Computed values

Within HSE06@PBE, Mg2Zn2S3Se (No. 156) (+2.4% biaxial strain parallel to (10-10)) is found to have a calculated smallest direct gap of 2.700 eV.